DFT results

We ran DFT (r2SCAN) on the (10-11) Zn3Ta2N3 surface (No. 166) and found that its γ_surf is 1.34 J/m^2. We ran DFT (r2SCAN) on the (001) Na4Pd2O surface (No. 51) and found that its γ_surf is 0.41 J/m^2. When the (112) surface of Mn2FeN3 (I4/mmm) is calculated with DFT (r2SCAN), the γ_surf is 1.26 J/m^2. We ran DFT (r2SCAN) on the (114) surface of ZrGeO4 (zirconium germanate) (No. 88) and found that its γ_surf is 1.32 J/m^2. We ran DFT (r2SCAN) on the (10-10) surface of Si2Te3 (silicon telluride) (No. 178) and found that its γ_surf is 0.04 J/m^2. We ran DFT (r2SCAN) on the (011) surface of Cu2Hg3Ga2S2Cl6 (P-1) and found that its γ_surf is 0.09 J/m^2. We ran DFT (r2SCAN) on the (211) TmFe4Si2 surface (No. 58) and found that its γ_surf is 2.05 J/m^2. When the (110) LiBiGeS4 surface (No. 126) is calculated with r2SCAN+rVV10, the γ_surf is 0.31 J/m^2.